Calculated properties

ScAu2Al2 (space group I4/mmm) by r2SCAN → quadrupole coupling size (Au) 265 MHz, highest NQR line (Au) 132 MHz
Sr2PdAu (space group P2_1/m) by r2SCAN → quadrupole coupling size (Au) 241 MHz, highest NQR line (Au) 125 MHz